First-principles data

Ta<sub>2</sub>Zn<sub>2</sub>C (R-3m, #166) (on the lattice of Ta2Au2C) was studied in r2SCAN, where its average nearest-neighbour interatomic distance equals 2.433 Å and its average of the 13 shortest interatomic distances from the Zn site equals 3.019 Å.

Ti<sub>8</sub>C<sub>2</sub>N<sub>3</sub> (C2/m, #12) (+1.5% biaxial strain in the (001) plane, other dimensions held) was studied in r2SCAN, where its average nearest-neighbour interatomic distance equals 2.102 Å, its min. N–1NN distance equals 2.092 Å and its d<sub>max</sub> from N to its first coordination shell equals 2.128 Å.

Ti<sub>2</sub>Pt<sub>3</sub>Ni<sub>3</sub> (Pmmm, #47) (+1% uniaxial strain along [010], other dimensions held) was studied in r2SCAN, where its average nearest-neighbour interatomic distance equals 2.621 Å, its min. Pt–1NN distance equals 2.603 Å and its d<sub>max</sub> from Pt to its first coordination shell equals 2.740 Å.

FeNi<sub>3</sub> (P4/mmm, #123) (on the lattice of FePt3) was studied in PBEsol, where its average nearest-neighbour interatomic distance equals 2.702 Å and its average of the 12 shortest interatomic distances from the Ni site equals 2.724 Å.

Within HSE06, Sn<sub>4</sub>SO<sub>7</sub> (R3, #146) (+1.5% shear strain between [0001] and [1-100]) is found to have an average nearest-neighbour interatomic distance of 2.107 Å, a min. S–1NN distance of 2.380 Å and a d<sub>max</sub> from S to its first coordination shell of 2.381 Å.

CuGePSe (R3m) (+1.5% biaxial strain in the (10-10) plane, other dimensions held) was studied in r2SCAN, where its average nearest-neighbour interatomic distance equals 2.301 Å, its min. Ge–1NN distance equals 2.381 Å and its d<sub>max</sub> from Ge to its first coordination shell equals 2.446 Å.

Within r2SCAN, Cu5Sn (R32) (+0.75% shear strain between [1-100] and [0001]) is found to have an average nearest-neighbour interatomic distance of 2.602 Å, a min. Cu–1NN distance of 2.570 Å and a d<sub>max</sub> from Cu to its first coordination shell of 2.700 Å.

Sc5PdAl4 (P4/mmm) (on the lattice of Sc5PdGa4) was studied in PBEsol, where its average nearest-neighbour interatomic distance equals 2.853 Å and its d<sub>avg</sub> (Al site to first-shell neighbours) equals 2.990 Å.

Within r2SCAN, vanadium diboride (R-3m, #166) (on the lattice of CrB2) is found to have an average nearest-neighbour interatomic distance of 1.840 Å and an average of the 10 shortest interatomic distances from the V site of 2.194 Å.

FePtGa<sub>2</sub> (P4/mmm, #123) (on the lattice of FeNiGa2) was studied in PBEsol, where its average nearest-neighbour interatomic distance equals 2.474 Å and its average of the 8 shortest interatomic distances from the Pt site equals 2.474 Å.

Within HSE06, MgGaSiN<sub>3</sub> (Cc, #9) (+2% biaxial strain in the (001) plane, other dimensions held) is found to have an average nearest-neighbour interatomic distance of 1.844 Å, a min. Si–1NN distance of 1.734 Å and a d<sub>max</sub> from Si to its first coordination shell of 1.783 Å.

Ti<sub>2</sub>MoSe<sub>2</sub>Te<sub>4</sub> (P3m1, #156) (on the lattice of W2MoSe2Te4) was studied in rVV10, where its average nearest-neighbour interatomic distance equals 2.711 Å and its average of the 6 shortest interatomic distances from the Ti site equals 2.692 Å.

Within r2SCAN, Ba<sub>4</sub>SbAsBr<sub>2</sub> (I-4m2, #119) (on the lattice of Sr4SbAsBr2) is found to have an average nearest-neighbour interatomic distance of 3.195 Å and an average of the 6 shortest interatomic distances from the Ba site of 3.270 Å.

Within r2SCAN, Y4Au3Zn (P4/mmm) (-3% biaxial strain in the (001) plane, other dimensions held) is found to have an average nearest-neighbour interatomic distance of 3.030 Å, a min. Au–1NN distance of 3.021 Å and a d<sub>max</sub> from Au to its first coordination shell of 3.634 Å.

yttrium fluoride (P6<sub>3</sub>/mmc, #194) (on the lattice of PuF3) was studied in PBEsol, where its average nearest-neighbour interatomic distance equals 2.312 Å and its average of the 11 shortest interatomic distances from the Y site equals 2.512 Å.

ZrSnPtSe<sub>6</sub> (P3m1, #156) (+3% biaxial strain in the (0001) plane, other dimensions held) was studied in HSE06+D3, where its average nearest-neighbour interatomic distance equals 2.653 Å, its min. Se–1NN distance equals 2.537 Å and its d<sub>max</sub> from Se to its first coordination shell equals 2.717 Å.

Within r2SCAN, Al<sub>2</sub>Ti<sub>2</sub>O<sub>7</sub> (C2/c, #15) (+2.25% uniaxial strain along [001], other dimensions held) is found to have an average nearest-neighbour interatomic distance of 1.793 Å, a min. O–1NN distance of 1.761 Å and a d<sub>max</sub> from O to its first coordination shell of 1.972 Å.

Hf<sub>2</sub>NbAl (Cmcm, #63) (-3% uniaxial strain along [001], other dimensions held) was studied in r2SCAN, where its average nearest-neighbour interatomic distance equals 2.881 Å, its min. Hf–1NN distance equals 2.869 Å and its d<sub>max</sub> from Hf to its first coordination shell equals 3.309 Å.

iron(II,III) sulfide (C2/m, #12) (on the lattice of Fe3Se4) was studied in PBEsol, where its average nearest-neighbour interatomic distance equals 2.275 Å and its d<sub>avg</sub> (S site to first-shell neighbours) equals 2.373 Å.

ordered Mg<sub>0.25</sub>Cd<sub>0.75</sub>S<sub>0.25</sub>Se<sub>0.75</sub> (P3m1, #156) (-4.5% biaxial strain in the (0001) plane, other dimensions held) was studied in HSE06, where its average nearest-neighbour interatomic distance equals 2.513 Å, its min. S–1NN distance equals 2.482 Å and its d<sub>max</sub> from S to its first coordination shell equals 2.500 Å.

silicon monotelluride (Cmc2<sub>1</sub>, #36) (+1.5% uniaxial strain along [001], other dimensions held) was studied in r²SCAN+rVV10, where its average nearest-neighbour interatomic distance equals 2.463 Å, its min. Te–1NN distance equals 2.541 Å and its d<sub>max</sub> from Te to its first coordination shell equals 2.541 Å.

Within r2SCAN, Sn2GeSi (R-3m) (+2.4% biaxial strain in the (11-20) plane, other dimensions held) is found to have an average nearest-neighbour interatomic distance of 2.649 Å, a min. Sn–1NN distance of 2.665 Å and a d<sub>max</sub> from Sn to its first coordination shell of 2.776 Å.

Hf<sub>4</sub>AlC<sub>3</sub> (P6<sub>3</sub>/mmc, #194) (+1% biaxial strain in the (11-20) plane, other dimensions held) was studied in r2SCAN, where its average nearest-neighbour interatomic distance equals 2.357 Å, its min. C–1NN distance equals 2.228 Å and its d<sub>max</sub> from C to its first coordination shell equals 2.401 Å.

fcc nickel (+1.5% uniaxial strain along [111], other dimensions held) was studied in r2SCAN, where its average nearest-neighbour interatomic distance equals 2.459 Å, its min. Ni–1NN distance equals 2.459 Å and its d<sub>max</sub> from Ni to its first coordination shell equals 2.484 Å.

Within r2SCAN, SnGe<sub>2</sub>SeTe<sub>2</sub> (Cm, #8) (+1.5% uniaxial strain along [010], other dimensions held) is found to have an average nearest-neighbour interatomic distance of 2.748 Å and a min. Ge–1NN distance of 2.622 Å.

Li<sub>2</sub>EuGeS<sub>4</sub> (I-42m, #121) (+1.5% biaxial strain in the (100) plane, other dimensions held) was studied in PBEsol, where its average nearest-neighbour interatomic distance equals 2.384 Å, its min. S–1NN distance equals 2.231 Å and its d<sub>max</sub> from S to its first coordination shell equals 2.452 Å.

Within r2SCAN, SiGeO4 (P21/c) (on the lattice of TiGeO4) is found to have an average nearest-neighbour interatomic distance of 1.858 Å and an average of the 6 shortest interatomic distances from the Si site of 1.881 Å.

Within r2SCAN, Ba<sub>4</sub>CuO<sub>5</sub> (I4/m, #87) (on the lattice of Ca4CuO5) is found to have an average nearest-neighbour interatomic distance of 2.100 Å and an average of the 6 shortest interatomic distances from the Ba site of 2.468 Å.

Within r2SCAN, GaAl<sub>4</sub>N<sub>2</sub>P<sub>3</sub> (R3m, #160) (on the lattice of GaAl4N2As3) is found to have an average nearest-neighbour interatomic distance of 2.145 Å and an average of the 4 shortest interatomic distances from the P site of 2.349 Å.

Ti<sub>2</sub>Co<sub>2</sub>Cu<sub>2</sub>PbAl (P-4m2, #115) (on the lattice of Ti2Co2Cu2GaAl) was studied in r2SCAN, where its average nearest-neighbour interatomic distance equals 2.498 Å and its average of the 8 shortest interatomic distances from the Pb site equals 2.631 Å.

PbZrO3 (R-3c) (+3% shear strain between [1-100] and [0001]) was studied in HSE06, where its average nearest-neighbour interatomic distance equals 2.188 Å, its min. O–1NN distance equals 2.088 Å and its d<sub>max</sub> from O to its first coordination shell equals 2.113 Å.

NaAg<sub>2</sub>GaCl<sub>6</sub> (R3, #146) (on the lattice of NaAg2InCl6) was studied in PBEsol, where its average nearest-neighbour interatomic distance equals 2.489 Å and its average of the 6 shortest interatomic distances from the Ga site equals 2.404 Å.